DFT results

orthorhombic CeCoSi<sub>2</sub> in Cmcm, No. 63 by r²SCAN → density ρ 6.38 g cm⁻³, formation energy ΔE<sub>cp</sub> relative to the most competing phases -20 meV per atom, energy of cohesion 5.24 eV atom⁻¹, D(E<sub>F</sub>) 0.78 per eV per atom
orthorhombic CrTi<sub>2</sub>O<sub>5</sub> in Cmcm, No. 63 by PBE → max. atomic moment 2.45 μB, magnetization 0.50 T, abs(P(E<sub>F</sub>)) 97 %, ferromagnetic stabilization energy relative to the lowest competing magnetic order 15 meV per magnetic atom